Q: What does r²SCAN+rVV10 give for BaSrZnP₂ (Cmc2₁)?
A: The E$_f$ is -1.1 eV/atom.

Task: estimate the HSE result for rhombohedral LuZn$_3$GaO$_6$ (R3m).
Answer: E$_f$ -2.1 eV/atom

Task: estimate the HSE result for LiSi2N3 (Cmc21).
Answer: E$_f$ -1.2 eV/atom

Task: estimate the r²SCAN result for monoclinic Cu$_2$MgSiTeSe$_3$ (Cm).
Answer: E$_f$ -0.6 eV/atom

Q: What does rev-vdW-DF2 give for tetragonal ThRu$_2$Si$_2$ (I4/mmm)?
A: The E$_f$ is -0.9 eV/atom.

Task: estimate the r²SCAN result for Sc2TiN3 (Immm).
Answer: E$_f$ -2.1 eV/atom

Task: estimate the r²SCAN+rVV10 result for orthorhombic La$_3$Ga$_{11}$ (Immm).
Answer: E$_f$ -0.6 eV/atom

Task: estimate the r²SCAN+rVV10 result for tetragonal As$_2$O$_5$ (P4$_1$2$_1$2).
Answer: E$_f$ -1.3 eV/atom
In experiments on As2O5 (P212121), the formation enthalpy is -924.9 kJ/mol.

Task: estimate the r²SCAN result for monoclinic Zr$_4$Zn$_2$O (C2/m).
Answer: E$_f$ -1.0 eV/atom

Q: What does r²SCAN give for famatinite-type Cu$_3$AsSe$_4$?
A: The E$_f$ is -0.2 eV/atom.
In the lab, it shows a formation enthalpy of -157.2 kJ/mol (298 K, EMF).

Task: estimate the r²SCAN result for rhombohedral ZnGa$_4$As$_4$S (R3m).
Answer: E$_f$ -0.5 eV/atom

Task: estimate the r²SCAN result for L21 Co$_2$ZnGe.
Answer: E$_f$ 0.0 eV/atom

Q: What does r²SCAN give for ErRu₂IrB₂ (Cmmm)?
A: The E$_f$ is -0.6 eV/atom.

Task: estimate the r²SCAN result for monoclinic HfTi$_5$N$_5$ (C2/m).
Answer: E$_f$ -1.8 eV/atom

Q: What does r²SCAN give for monoclinic Mg$_3$Cu$_4$Al$_2$ (C2/m)?
A: The E$_f$ is -0.2 eV/atom.

Q: What does r²SCAN give for monoclinic Sc$_2$HfN$_3$ (C2/m)?
A: The E$_f$ is -2.2 eV/atom.